{"formula": "InSbTe2S", "sg": "Cm", "xc": "r2SCAN+D3(BJ)-ATM", "energy of formation [eV per atom]": -0.3}